Zr2BeSi2As2 (space group P-4m2, tetragonal), (102) surface
functional: PBEsol
surface energy σ: 1.60 J m⁻²

Ta3V5N10 (space group Cmcm, orthorhombic), (201) surface
functional: r2SCAN
surface energy σ: 2.05 J m⁻²